Simulation summary

Q: What does DFT-r2SCAN give for (Sr, Zr)-codoped w-AlN with Sr on 4.17% and Zr on 4.17% of cation sites (zero stress, single Al44Sr2Zr2N48 SQS, homogeneous polarization switching via the nonpolar h-BN-like phase) (remark: not checked against measurements)?
A: The switching barrier is 248.4 meV per formula unit, the energy of the reversed state relative to the start, with the dopants left in place is 12.5 meV per formula unit and the spontaneous polarization (half the charge switched along c) is 127.8 μC/cm².

Q: What does HSE06 on r²SCAN+rVV10 geometries give for beryllium-doped HfO2 in the polar Pca2_1 phase, Be on 3.12% of cation sites with compensating V_O on 1.56% of O sites (film orientation (111), biaxial strain +2%, one Hf31BeO63 SQS, switching path: uniform, via Pbcm, oxygen through the cation planes) (remark: not checked against measurements)?
A: The switching barrier is 227.3 meV per formula unit.

Q: What does DFT-PBEsol give for wurtzite AlN co-doped with 12.5% Mg and 12.5% Hf on the cation sublattice, with the dopants forming complete columns along the c axis (σ = 0, Al36Mg6Hf6N48 cell, uniform +P → layered hexagonal → −P switching) (remark: not checked against measurements)?
A: The switching barrier is 113.4 meV per formula unit, the energy of the reversed state relative to the start, with the dopants left in place is 4.4 meV per formula unit and the spontaneous polarization (half the charge switched along c) is 114.1 μC/cm².

Task: estimate the HSE06 on r²SCAN+rVV10 geometries result for polar orthorhombic (Pca21) HfO2 with S on 3.12% of the anion sites (homogeneous switching, Pca2_1 → Pbcm → Pca2_1 with O crossing the cation planes, stress-free Hf32O62S2 cell) (remark: not checked against measurements).
Answer: switching barrier 142.2 meV per formula unit

Task: estimate the DFT-r2SCAN result for zinc-doped Hf0.5Zr0.5O2 in the polar Pca2_1 phase, Zn on 3.12% of cation sites with compensating V_O on 1.56% of O sites ((001) layer, -2% biaxial strain, one quasi-random Zr16Hf15ZnO63 structure, lowest polarization-inversion path found with no constraint on the path, 32 formula units) (remark: not checked against measurements; the path passes a structure below both polar states).
Answer: switching barrier 29.2 meV per formula unit

Task: estimate the DFT-PBEsol result for lutetium-doped Hf0.5Zr0.5O2 in the polar Pca2_1 phase, Lu on 6.25% of cation sites with compensating V_O on 1.56% of O sites ((111) layer under equibiaxial strain of 0%, one Hf15Zr15Lu2O63 special quasi-random cell, domain-wall-free polarization reversal through the tetragonal phase) (remark: not checked against measurements; probably an upper bound).
Answer: switching barrier 45.9 meV per formula unit

Task: estimate the r²SCAN+rVV10 result for Al,Ta-codoped polar orthorhombic HfO2 (Pca2₁) with 6.25% Al and 6.25% Ta on the cation sites (Hf28Al2Ta2O64 SQS (one configuration), (001) film strained biaxially by -2%, collective polarization reversal with role reversal of polar and spacer layers) (remark: not checked against measurements).
Answer: switching barrier 90.1 meV per formula unit, energy of the reversed state relative to the start, with the dopants left in place 9.1 meV per formula unit and spontaneous polarization (half the charge switched along c) 56.9 μC/cm²

Q: What does HSE06 on r²SCAN+rVV10 geometries give for lanthanum-doped Hf0.25Zr0.75O2 in the polar Pca2_1 phase, La on 6.25% of cation sites with compensating V_O on 1.56% of O sites (zero stress, one Zr23Hf7La2O63 SQS supercell, best unconstrained minimum-energy path found for switching 32 f.u.) (remark: not checked against measurements)?
A: The switching barrier is 31.1 meV per formula unit.

Task: estimate the DFT-PBEsol result for hexagonal wurtzite Al0.67Sc0.33N with a cation-site Hf fraction of 8.33% and an anion-site C fraction of 8.33% (zero stress, single Al28Sc16Hf4C4N44 SQS, homogeneous polarization switching via the nonpolar h-BN-like phase) (remark: not checked against measurements).
Answer: switching barrier 40.3 meV per formula unit, energy of the reversed state relative to the start, with the dopants left in place 13.5 meV per formula unit and spontaneous polarization (half the charge switched along c) 87.2 μC/cm²

Task: estimate the DFT-r2SCAN result for polar orthorhombic (Pca21) Hf0.5Zr0.5O2 with Ba on 3.12% of the cation sites and W on 3.12% of the cation sites (stress-free, one quasi-random Hf15Zr15BaWO64 cell, uniform polarization reversal with the polar and spacer layers swapping roles) (remark: not checked against measurements).
Answer: switching barrier 41.0 meV per formula unit, energy of the reversed state relative to the start, with the dopants left in place 1.3 meV per formula unit and spontaneous polarization (half the charge switched along c) 49.1 μC/cm²

Q: What does DFT-PBEsol give for wurtzite AlN:Si with 6.25% cation-site substitution and 2.08% of cation sites vacant for charge compensation ((0001) film, +3% biaxial strain, Al44Si3N48 SQS cell, homogeneous polarization switching via the h-BN-like structure) (remark: not checked against measurements)?
A: The switching barrier is 176.2 meV per formula unit, the energy of the reversed state relative to the start, with the dopants left in place is -0.3 meV per formula unit and the spontaneous polarization (half the charge switched along c) is 120.8 μC/cm².

Task: estimate the HSE06 on r²SCAN+rVV10 geometries result for (Mg, Sn)-codoped w-AlN with Mg on 8.33% and Sn on 8.33% of cation sites (zero stress, one Al40Mg4Sn4N48 SQS supercell, best unconstrained minimum-energy path found for switching 48 f.u.) (remark: not checked against measurements).
Answer: switching barrier 83.4 meV per formula unit

Q: What does HSE06 on r²SCAN+rVV10 geometries give for Al,Nb-codoped polar orthorhombic HfO2 (Pca2₁) with 6.25% Al and 6.25% Nb on the cation sites ((001) layer under equibiaxial strain of 0%, one Hf28Al2Nb2O64 special quasi-random cell, domain-wall-free polarization reversal through the tetragonal phase) (remark: not checked against measurements; the tetragonal structure is distorted)?
A: The switching barrier is 43.1 meV per formula unit.

Task: estimate the DFT-PBEsol result for Y,Ta-codoped polar orthorhombic HfO2 (Pca2₁) with 6.25% Y and 6.25% Ta on the cation sites (Hf28Y2Ta2O64 SQS (one configuration), (001) film strained biaxially by 0%, collective polarization reversal with role reversal of polar and spacer layers) (remark: not checked against measurements).
Answer: switching barrier 67.4 meV per formula unit, energy of the reversed state relative to the start, with the dopants left in place -1.8 meV per formula unit and spontaneous polarization (half the charge switched along c) 53.8 μC/cm²

Task: estimate the DFT (LDA) result for barium-doped Hf0.5Zr0.5O2 in the polar Pca2_1 phase, Ba on 3.12% of cation sites with compensating V_O on 1.56% of O sites ((001) layer, +2% biaxial strain, one quasi-random Zr16Hf15BaO63 structure, lowest polarization-inversion path found with no constraint on the path, 32 formula units) (remark: not checked against measurements; the path passes a structure below both polar states; its saddle is one of uniform reversal).
Answer: switching barrier 25.5 meV per formula unit

Q: What does DFT-r2SCAN give for (Mg, Ta)-codoped w-GaN with Mg on 4.17% and Ta on 2.08% of cation sites (zero stress, one Ga45Mg2TaN48 SQS supercell, best unconstrained minimum-energy path found for switching 48 f.u.) (remark: not checked against measurements)?
A: The switching barrier is 108.4 meV per formula unit.

Task: estimate the DFT (LDA) result for Al,Ta-codoped polar orthorhombic Hf0.5Zr0.5O2 (Pca2₁) with 6.25% Al and 6.25% Ta on the cation sites ((001) layer, 0% biaxial strain, one quasi-random Hf14Zr14Al2Ta2O64 structure, lowest polarization-inversion path found with no constraint on the path, 32 formula units) (remark: not checked against measurements).
Answer: switching barrier 37.8 meV per formula unit

Q: What does DFT-PBEsol give for Mg,Mo-codoped polar orthorhombic ZrO2 (Pca2₁) with 6.25% Mg and 6.25% Mo on the cation sites (zero stress, one Zr28Mg2Mo2O64 SQS supercell, best unconstrained minimum-energy path found for switching 32 f.u.) (remark: not checked against measurements; the saddle is unconfirmed)?
A: The switching barrier is 19.2 meV per formula unit.

Q: What does HSE06 on r²SCAN+rVV10 geometries give for Cd-doped wurtzite ZnO with Cd on 8.33% of cation sites ((0001) film, -3% biaxial strain, Zn44Cd4O48 SQS cell, homogeneous polarization switching via the h-BN-like structure) (remark: not checked against measurements)?
A: The switching barrier is 380.9 meV per formula unit.

Task: estimate the r²SCAN+rVV10 result for (Be, Ge)-codoped w-AlN with Be on 12.5% and Ge on 12.5% of cation sites (zero stress, single Al36Be6Ge6N48 SQS, homogeneous polarization switching via the nonpolar h-BN-like phase) (remark: not checked against measurements).
Answer: switching barrier 291.7 meV per formula unit, energy of the reversed state relative to the start, with the dopants left in place -0.8 meV per formula unit and spontaneous polarization (half the charge switched along c) 138.8 μC/cm²

Q: What does DFT-PBEsol give for wurtzite GaN with Li on 4.17% of the cation sites and Nb on 4.17% of the cation sites (stress-free, one quasi-random Ga44Li2Nb2N48 cell, lowest unconstrained path found for polarization reversal in 48 formula units) (remark: not checked against measurements)?
A: The switching barrier is 104.6 meV per formula unit.

Q: What does HSE06 on r²SCAN+rVV10 geometries give for (Zn, Zr)-codoped w-AlN with Zn on 8.33% and Zr on 8.33% of cation sites ((0001) layer, +3% biaxial strain, one quasi-random Al40Zn4Zr4N48 structure, lowest polarization-inversion path found with no constraint on the path, 48 formula units) (remark: not checked against measurements)?
A: The switching barrier is 65.8 meV per formula unit.

Q: What does DFT (LDA) give for polar orthorhombic (Pca21) HfO2 with Se on 3.12% of the anion sites (zero stress, Hf32O62Se2 supercell, homogeneous polarization switching via the tetragonal phase) (remark: not checked against measurements; the tetragonal structure is distorted)?
A: The switching barrier is 110.0 meV per formula unit, the energy of the reversed state relative to the start, with the dopants left in place is 0.0 meV per formula unit and the spontaneous polarization (half the charge switched along c) is 63.9 μC/cm².

Q: What does HSE06 on r²SCAN+rVV10 geometries give for polar orthorhombic (Pca21) Hf0.25Zr0.75O2 with Ga on 6.25% of the cation sites and compensating vacancies on 1.56% of the O sites (stress-free, one quasi-random Zr23Hf7Ga2O63 cell, lowest unconstrained path found for polarization reversal in 32 formula units) (remark: not checked against measurements)?
A: The switching barrier is 23.8 meV per formula unit.